When orthorhombic PtRuO₄ [No. 65] (+2.4% (001) biaxial strain) is calculated with DFT (PBEsol), the lowest optical phonon frequency at Γ (imaginary shown as negative) is 119.0 1/cm.
When tetragonal Ga₂BAs₃ [No. 119] (-1.5% (001) biaxial strain) is calculated with hybrid DFT (HSE06), the calculated min. direct gap is 1.385 eV.
When BaSrMgP2 [Cm] is calculated with DFT (LDA) (remark: doubtful: it includes the strain energy of another functional's geometry), the formation energy is -1.1 eV per atom.
When Ta2NiAl3 [P63/mmc] (at 10 GPa) is calculated with DFT (PBEsol), the room-temperature resistivity is 14 μΩ cm.
We ran hybrid DFT (HSE06) on orthorhombic Rh₃TiSc₂ [No. 65] and found that its density of states within about 0.2 eV of the Fermi energy is 0.499 states/eV per atom.
When orthorhombic Ga₃Ta [No. 69] is calculated with hybrid DFT (HSE06), the density of states within about 0.4 eV of the Fermi energy is 0.136 states/eV per atom and the highest phonon frequency at q = 0 for the cell used in the calculation is 244.3 1/cm.
We ran r2SCAN+rVV10 on trigonal Zr₃S₂Se₂Te₂ [No. 156] and found that its mass density is 5.239 g/cc, its average nearest-neighbour interatomic distance is 2.682 Å, its a is 3.809 Å, its c-axis length is 18.94 Å and its mean first-shell distance at the Zr site is 2.684 Å.
We ran PET-OMat-S (machine-learned potential) on cubic Pb₃P₄ [No. 215] and found that its lowest optical phonon frequency at Γ (imaginary shown as negative) is 71.70 1/cm.
We ran PBEsol+DMFT on trigonal Pd₂Pt [No. 164] and found that its largest lasting magnetic moment of any d shell in the paramagnetic regime is 0.100 μB, its largest unscreened (instantaneous) d-shell local moment is 0.725 μB and its quasiparticle mass enhancement is 1.121.
We ran MACE-MPA-0 (machine-learned potential) on tetragonal Ni₄Pt₄Fe [No. 139] and found that its C44 is 123.7 GPa, its ν (Hill average) is 0.325, its longitudinal wave velocity of the polycrystalline aggregate is 4.821 km/s, its polycrystalline transverse sound velocity is 2.453 km/s and its Debye temperature from elastic wave velocities is 345.3 K.
We ran DFT (PBEsol) on ZnSiBi2 [I-42d] and found that its calculated band gap is 0.0 eV.
We ran DFT (r2SCAN) on Ge3N4 [P31c] (-2.4% uniaxial strain along [11-20]) and found that its uniaxial stress (tension positive) is -6.177 GPa.